First-principles data

| Crystal | Case | Theory | Remark | Shortest Ge-Ge bond distance [angstrom] | Largest bond length d(Ge–Ge) [angstrom] | Length of the Ge-Si bond to the adsorbed species [angstrom] |
|---|---|---|---|---|---|---|
| bare Ge(100), with buckled dimers (p(2×2)) | surface Ge atom (bonded to 3 Ge, and to Si of the adsorbate; 0.5 Å below the adsorbate-free surface's top heavy atom) beside reacted SiH2I2 (split into H2ISi (on Ge) and I (on Ge)), coverage 0.78 per nm² | r2SCAN+rVV10 | other products may be lower | 2.45 | 2.52 | 2.38 |